Simulation summary

crystal, case, theory, remark, result
(101)-oriented α-cristobalite SiO2 with a single-silanol surface concentration of 4.9 × 10¹⁴ cm⁻², "C atom (in C2H5S; bonded to 2 H, C and S) of the adsorbed product of the step OH* + EtSH → SEt* + H2O, surface coverage 0.61 nm⁻²", r2SCAN on r2SCAN+rVV10 geometries, the product may have lower forms, "Bader charge of C (ground state) -0.06 e; Bader charge of C (with the core hole, counting its charge) -1.06 e; adsorbate's gain of Bader electrons with the core hole (which overstates the charge transfer) 0.15"
0.25 ML O(hcp)/Ru(0001)-(2×2), "C atom (bonded to 2 H and 2 C; one of 2 alike) of intact adsorbed Ru(EtCp)2, surface coverage 0.99 nm⁻²", r2SCAN on r2SCAN+rVV10 geometries, -, "Bader charge of C (ground state) 0.11 e; Bader charge of C (with the core hole, counting its charge) -1.09 e; adsorbate's gain of Bader electrons with the core hole (which overstates the charge transfer) 0.36; range of the initial-state C 1s shifts over the like atoms (highest less lowest) 0.09 eV"
"Si(100)-(2×1), with one H on each dimer atom", "C atom (in C4H10AlO; bonded to 3 H and C; one of 2 alike) of the adsorbed product of the step Si-H* + AlMe2(OiPr) → Si-AlMe(OiPr)* + CH4, coverage 0.85 per nm²", r2SCAN on r2SCAN+rVV10 geometries, the product may have lower forms, "Bader charge of C (ground state) -0.01 e; Bader charge of C (with the core hole, counting its charge) -1.11 e; adsorbate's gain of Bader electrons with the core hole (which overstates the charge transfer) 0.11; range of the initial-state C 1s shifts over the like atoms (highest less lowest) 0.05 eV"
bare Mo(110), "C atom (bonded to H and 2 C, and to Mo of the surface; C-C 1.43 to 1.45 Å, C-surface Mo 2.53 Å) of intact adsorbed pyridine, coverage 0.89 per nm²", r2SCAN on r2SCAN+rVV10 geometries, -, "Bader charge of C (ground state) -0.27 e; Bader charge of C (with the core hole, counting its charge) -1.25 e; adsorbate's gain of Bader electrons with the core hole (which overstates the charge transfer) 0.83"